DFT results

ωB97M-V//r2SCAN+rVV10 with a CCSD(T) cluster correction predicts that the etch step (*Si)SiCl3 + HCl(g) → *SiH + SiCl4(g) (HCl breaking the last Si-Si back bond; once the site has reacted with 2 HCl) on Si(111) covered by 1 ML H (one per top Si atom) (1.15 nm² surface cell) (remark: r2SCAN+rVV10 missed its lab check on barriers; a higher saddle may lie on the way; other bonds change too) has an E(TS) − E(adsorbed state) of 1.99 eV, an energy of the TS referenced to the separated reactants of 1.81 eV, a reverse barrier from the adsorbed products of 2.59 eV and a max_(i<j) (Ej − Ei) along the reaction path, including desorption of 1.99 eV.
r²SCAN predicts that the 11 O atoms (those within 4 Å of the defect) at an O vacancy (charge +2; the missing O was bonded to 3 In; nearest metals In at 2.3 Å, In at 2.5 Å, In at 3.0 Å, In at 3.2 Å and In at 3.3 Å) in amorphous In-Ga-Zn oxide (In:Ga:Zn = 5:1:6) (remark: not checked against measurements; a learned potential made the glass; includes a lasting rearrangement of the glass; without the cell's charged background, about 0.2 eV higher per unit of positive charge) has a mean initial-state chemical shift in O 1s binding energy with respect to the same sites in the defect-free host of 0.17 eV.